NaPF6·H2O (Pnna) | hybrid DFT (HSE06) | calculated minimum direct band gap 8.68 eV | calculated band gap including spin-orbit coupling 8.68 eV
ScZrMnCo3 (R3m) | DFT (r2SCAN) | mean Bader charge on scandium atoms 1.45 e | mean Bader charge on zirconium atoms 1.33 e | mean Bader charge on manganese atoms -0.22 e | mean Bader charge on cobalt atoms -0.85 e
α-BBO (BaB₂O₄) | r²SCAN shifted to the HSE06 gap | ordinary index no at 589 nm (E ⊥ c) 1.65 | nc(589 nm) 1.57; vs observed: refractive index 1.6776 (α, single crystal, at 533 nm, in the basal plane), refractive index 1.5534 (α, single crystal, at 532 nm, along c)
C₂₆H₃₈N₄NiO₄ (P-1) | r²SCAN+rVV10 | effective DOS Nv (T = 300 K) 2.4e+20 per cm³ | ΔE to next VB (same spin) 0.31 eV | energy separation between the spin-up and spin-down valence-band maxima 0.17 eV